DFT results

Crystal & Space group & Theory & Remark & net magnetization [μB/atom] \\
\hline
TlCe & Pmmm, #47 & r²SCAN & the magnetic order is undecided & 0.00 \\
cubic cesium lithium scandium iodide Cs2LiScI6 & Fm-3m & r2SCAN+rVV10 & - & 0.00 \\
RbCu2TaSe4 & Ama2 & r2SCAN+rVV10 & - & 0.00 \\
Ca2BiCl & R-3m & r2SCAN+rVV10 & - & 0.00 \\
sodium zinc antimonide (NaZnSb) & P6$_3$mc, #186 & r²SCAN & - & 0.00 \\
FeNb$_4$Ge & P4/mcc, #124 & r²SCAN & - & 0.00 \\
disodium metasilicate (Na$_2$SiO$_3$) & Cmc2$_1$, #36 & HSE & - & 0.00 \\
potassium metaplumbate (K$_2$PbO$_3$) & Cmc2$_1$, #36 & HSE & - & 0.00 \\
Cr3Si-type PtMo$_3$ & - & GGA-PBEsol & - & 0.00 \\
half-Heusler MgLiSb & - & r²SCAN & - & 0.00 \\
full-Heusler AlNbFe$_2$ & Fm$\bar{3}$m, #225 & r²SCAN & - & 0.00 \\
Cr3RhN & Pm-3m & r²SCAN & - & 0.00 \\
Cs2ZrO3 & Cmcm & HSE & - & 0.00 \\
MgNaAs & P4/nmm, #129 & r²SCAN & - & 0.00 \\
CuBe2GaTe4 & I-42m & HSE & - & 0.00 \\
L12 LuAl3 & Pm-3m & r²SCAN & - & 0.00 \\
LiGeB & F-43m & r²SCAN & - & 0.00 \\
KSbS$_2$ & R$\bar{3}$m, #166 & r2SCAN+rVV10 & - & 0.00 \\
antifluorite dilithium telluride & - & r²SCAN & - & 0.00 \\
A15 Cr$_3$Ge & - & GGA-PBEsol & - & 0.00 \\
IrMo$_3$ & Pm$\bar{3}$n, #223 & r²SCAN & - & 0.00 \\
LuInSe2 & R-3m & r2SCAN+rVV10 & - & 0.00 \\
BaLiAs & P$\bar{6}$m2, #187 & r²SCAN & - & 0.00 \\
MgKAs & P6$_3$/mmc, #194 & r2SCAN+rVV10 & - & 0.00 \\
aluminium (Al) & Fm$\bar{3}$m, #225 & r²SCAN & - & 0.00 \\
caesium hexafluorogermanate (Cs$_2$GeF$_6$) & P$\bar{3}$m1, #164 & r²SCAN & - & 0.00 \\
Ba$_2$SbI & R$\bar{3}$m, #166 & r2SCAN+rVV10 & - & 0.00 \\
BiYSr$_2$O$_6$ & Fm$\bar{3}$m, #225 & r²SCAN & - & 0.00 \\
Bi$_2$Os & Pnnm, #58 & r²SCAN & - & 0.00 \\
α-lithium metagallate & - & HSE & - & 0.00 \\
NaAgCdSe2 & P3m1 & r²SCAN & - & 0.00 \\
reidite (zirconium(IV) silicate) & I4$_1$/a, #88 & r²SCAN & - & 0.00 \\